Simulation summary

Si(SiH3)Cl⁻(g) → Si(SiH3)(g) + Cl⁻(g) by ωB97M-V//ωB97X-D3(BJ) (remark: not checked against measurements) → dissociation energy at 0 K 2.38 eV